Calculated properties

- Ta4N5 [I4/m], dissolved Co, rich limits set by the pure elements or spontaneous vacancies, ignoring other compounds: r²SCAN (remark: not checked against measurements; this route is in doubt) equilibrium activation energy for diffusion by the interstitial mechanism, relative to its most stable site (Ta-rich limit) 5.21 eV, equilibrium activation energy for diffusion by the interstitial mechanism, relative to its most stable site (N-rich limit) 5.95 eV